Within rev-vdW-DF2 with HSE06 band edges, the Bi_{Zr} defect in monoclinic ZrO2 (space group P21/c, monoclinic) (with the pure elements as reservoirs) (remark: not checked against measurements) is found to have a ΔH_f (E_F = E_VBM + E_g/2) of 7.68 eV and an equilibrium charge state for a mid-gap Fermi level of -1 e.
Within rev-vdW-DF2//r2SCAN+rVV10, (cyclopentadienyl)tris(dimethylamido)hafnium adsorbed on a full inhibitor layer of butylphosphonic acid (bound by BuPO3H2 → PC4H10O3* + ½ H2; 5.4 per nm²) on bare (111) face of copper (1.48 nm² cell) (remark: not checked against measurements) is found to have a molecular adsorption energy, E(surface + molecule) − E(surface) − E(molecule) of -0.49 eV.
Within transition-state theory on rev-vdW-DF2//r2SCAN+rVV10, the reaction N-AlEt2* + N2H4 → N-AlEt(NHNH2)* + C2H6 (co-reactant's ligand exchange; following N-H* + AlEt3 → N-AlEt2* + C2H6; the grafted Al is bonded to one N and one NH2 of the surface) on AlN(10-10), with one NH2 on each top Al and one H on each top N (0.93 nm² cell) (remark: r2SCAN+rVV10 missed its lab check on barriers) is found to have a base-10 logarithm of the rate constant (s⁻¹) at 100 °C, with the adsorbed state as the initial state of -3.6, a base-10 logarithm of the rate constant (s⁻¹) at 200 °C, with the adsorbed state as the initial state of -0.3, a base-10 logarithm of the rate constant (s⁻¹) at 300 °C, with the adsorbed state as the initial state of 2.0 and a base-10 logarithm of the rate constant (s⁻¹) at 400 °C, with the adsorbed state as the initial state of 3.5.
Within r²SCAN, H_i in a-In-Ga-Zn-O (In:Ga:Zn = 4:1:1) (mean over sites) (remark: a learned potential made the glass; not checked against measurements; leaves out levels buried in the valence band, so may be too shallow; some of its traps are shallow in r2SCAN, and may ionise in a larger cell) is found to have a filled Kohn-Sham defect level relative to the conduction band minimum (charge -1, as a hydroxyl beside two trapped electrons) of -0.17 eV.
Within r2SCAN-D4//ωB97X-D3(BJ), gaseous CuCl(NH2) (name: amidochlorocopper) (remark: not checked against measurements; lacks the spin-orbit correction) is found to have a vertical IE of 9.71 eV.
Within ωB97M-V//ωB97X-D3(BJ), the gas-phase DEA reaction GaF(OH)2 + e⁻ → Ga(OH)2 + F⁻ (remark: not checked against measurements) is found to have a thermochemical threshold E_th(0 K) of 1.97 eV.
gaseous RuBr3⁺ (triplet, cation of: ruthenium tribromide) was studied in ωB97X-D3(BJ) (remark: a ground state's spin is unsure), where its charge on the Ru atom from Hirshfeld population analysis (HPA) equals 0.54 e, its Hirshfeld charge on each Br atom equals 0.15 e, its Ru Hirshfeld spin population equals 1.43 and its Hirshfeld spin density on each bromine atom equals 0.19.
Within PBEsol on HSE06 geometries, a Va_{Si}-Zn_{Si} pair in diamond cubic Si (space group Fd-3m, cubic) (charge -1, spin 1/2, about Cs symmetry, nucleus: Si with 4 Si at 2.36 to 2.38 Å, 4.01 Å from the atom with the most spin) is found to have a Voronoi spin population of the atom of 0.011 electrons.
Within r2SCAN+rVV10, a gain peak (mostly the O-H stretch of weakly hydrogen-bonded OH bonded to Si) in the infrared difference spectrum (after less before, reacting groups only, field normal to the surface, 20 cm-1 line width) of the step O-H* + SiHCl3 → O-SiHCl2* + HCl on amorphous SiO2 with 4.1 OH per nm² (1.5 nm² cell) (remark: such values missed their lab check in r2SCAN+rVV10; one small patch, and a learned potential made the glass; the product may have lower forms) is found to have a wave number (harmonic) of 3700 1/cm.
Within ωB97M-V//ωB97X-D3(BJ), gaseous Si(iPr)F2 (name: difluoro(isopropyl)silicon) is found to have a proportion of Si 3p character in the vertically ionised molecular orbital of 42 %, a proportion of Si 3s character in the vertically ionised molecular orbital of 20 %, a proportion of C 2p character in the vertically ionised molecular orbital of 14 %, a proportion of F 2p character in the vertically ionised molecular orbital of 11 %, a proportion of H 1s character in the vertically ionised molecular orbital of 5 % and a share of the vertical-ionization hole orbital not accounted for by the isolated atoms' occupied shells of 6 %.
Within ωB97M-V//ωB97X-D3(BJ), the gas-phase dissociation Rh(allyl)(CO)⁻ → Rh(allyl)⁻ + CO (remark: not checked against measurements) is found to have a D(0 K) of 2.49 eV.
polar orthorhombic (Pca21) HfO2 with Yb on 6.25% of the cation sites and compensating vacancies on 1.56% of the O sites (stress-free, one quasi-random Hf30Yb2O63 cell, uniform polarization reversal with the polar and spacer layers swapping roles) was studied in r²SCAN (remark: not checked against measurements), where its E_reversed − E_initial (dopants fixed in place) equals 13.8 meV per formula unit and its P_sp (half the switching charge along c) equals 47.8 μC cm⁻².
[Si(H2SiO4)(OH)3]- in aqueous media (tetrahedral, singlet, ligand bound by 1 O, protonated at O ×2; ligand, in any protonation state: silicate) was studied in ωB97M-V/SMD//B3LYP-D4 with 12 explicit outer waters, where its total outer-water charge (IAO) equals -0.09 e.
Ir on Ta's site in B-Ta2O5 (space group C2/c) was studied in DD-RSH-CAM (remark: spin-orbit coupling matters here, and is left out; less sure for a partly filled d or f shell), where its charge-state transition level (+1/0) referenced to the VBM equals 2.08 eV, its charge-state transition level (+1/0) under the CBM equals 3.58 eV, its charge-state transition level (0/-1) referenced to the VBM equals 2.81 eV, its charge-state transition level (0/-1) under the CBM equals 2.84 eV, its charge-state transition level (-1/-2) referenced to the VBM equals 3.20 eV and its charge-state transition level (-1/-2) under the CBM equals 2.45 eV.
gaseous PdO (name: palladium monoxide) was studied in PBE0-D3(BJ)//ωB97X-D3(BJ) (remark: the singlet is spin-contaminated, so the true gap is probably about twice this), where its E(singlet) − E(triplet) equals 0.17 eV.
Ru_i in amorphous Zn2SiO4 (charge +1, Fermi level at mid-gap, mean over cells' lowest sites) was studied in HSE06 on r2SCAN geometries (remark: not checked against measurements; a learned potential made the glass), where its insertion energy relative to an isolated Ru atom equals -3.62 eV.
Within DD-PBE0, an H-occupied O vacancy in amorphous In-Ga oxide with In:Ga = 1:2 (mean over sites, Fermi level at the conduction band minimum, against ½O2 and ½H2) (remark: a learned potential made the glass; not checked against measurements) is found to have an E_f (q = +1) of 3.90 eV.
The reaction OH* + Hacac → acac* + H2O (Hacac = acetylacetone (enol)) on TiN(111), with a full layer of O in the places of the next N, and H on one O in three (0.93 nm² cell) was studied in r2SCAN+rVV10 (remark: not checked against measurements), where its reaction energy from the separated reactants to the adsorbed products equals -0.01 eV, its reaction energy between isolated reactants and isolated products equals 0.83 eV and its by-product desorption energy equals 0.84 eV.
an isolated Co adatom on Ru(0001) with 0.25 ML of Co substituted into the surface layer was studied in transition-state theory on RPBE with PBEsol's prefactor (remark: not checked against measurements; the added element's arrangement is assumed), where its hopping rate per path in the easiest direction at 25 °C equals 1.7e+07 s⁻¹, its hopping rate per path in the easiest direction at 100 °C equals 1.9e+08 s⁻¹, its hopping rate per path in the easiest direction at 250 °C equals 3.1e+09 s⁻¹ and its hopping rate per path in the easiest direction at 400 °C equals 1.4e+10 s⁻¹.
Within RPBE//rev-vdW-DF2, the reaction 2 MoOCl3(g) + 2/3 B2H6(g) → Mo(s) + MoO2Cl2(g) + 4/3 BCl3(g) + 2 H2(g) (remark: this method missed its lab check, putting depositions too far uphill) is found to have an E_elec(products) − E_elec(reactants) of -1.01 eV, a Gibbs free energy of reaction at 200 °C and 1 bar partial pressure of each gas of -1.79 eV, a Gibbs free energy of reaction at 300 °C and 1 bar partial pressure of each gas of -1.90 eV and a Gibbs free energy of reaction at 400 °C and 1 bar partial pressure of each gas of -2.02 eV.
Within PBE0-D3(BJ)//ωB97X-D3(BJ), the gas-phase dissociative ionization e⁻ + SnCl2(NMe2)2 → SnCl(NMe2)2 + Cl⁺ + 2 e⁻ (remark: not checked against measurements) is found to have a thermochemical threshold E_th(0 K) of 16.52 eV.
a short-circuited TiN(111)/Hf0.5Zr0.5O2(001)/TiN(111) capacitor with a polar Pca2_1 film and Ti-terminated electrodes (8 cation planes thick, ordered alloy, rock-salt TiN strained to fit the film, abrupt single-domain model, polarization counted from cubic fluorite, with 1/2 F added for each outermost cation at its top interface, polarized toward the top interface, planes counted from the interface that the polarization points away from) was studied in r2SCAN+rVV10 (remark: not checked against measurements), where its mean cation Bader charge q_Bader in cation plane 1 equals 2.20 e, its mean cation Bader charge q_Bader in cation plane 2 equals 2.67 e, its mean cation Bader charge q_Bader in cation plane 3 equals 2.67 e, its mean cation Bader charge q_Bader in cation plane 4 equals 2.67 e, its mean cation Bader charge q_Bader in cation plane 5 equals 2.67 e and its mean cation Bader charge q_Bader in cation plane 6 equals 2.67 e.
Within LDA on r2SCAN+rVV10 geometries, a free-standing (100) film of 6 cation layers cut from θ (C2/m) Al2O3 (indexed on a 11.8 × 2.9 × 5.6 Å cell, bare) (remark: not checked against measurements) is found to have a surface energy per unit area (mean of both faces) of 0.91 J/m2, an energy relative to the bulk α (corundum, R-3c) phase of 282.6 meV per cation, an energy of the crystal that it was cut from relative to the bulk α (corundum, R-3c) phase of 127.8 meV per cation and an absolute difference in E_vac between the top and bottom surfaces of 0.00 eV.
Cleavage on the (100) plane of PbTe (space group Fm-3m) (cut between atomic planes 3.27 Å apart, with Pb and Te outermost on both sides) was studied in r²SCAN, where its rigid decohesion energy at an opening of 1.4 Å equals 0.411 J/m2, its rigid decohesion energy at an opening of 1.9 Å equals 0.478 J/m2, its rigid decohesion energy at an opening of 2.6 Å equals 0.521 J/m2, its rigid decohesion energy at an opening of 3.6 Å equals 0.540 J/m2 and its energy per unit area to pull the two halves far apart without relaxation equals 0.546 J/m2.